Simulation summary

AuCuHf (No. 107) | r2SCAN meta-GGA | lightness (L*): 76 | a* value: -4 | CIELAB b* (+ yellow, − blue): 1 | CIELAB chroma C*: 4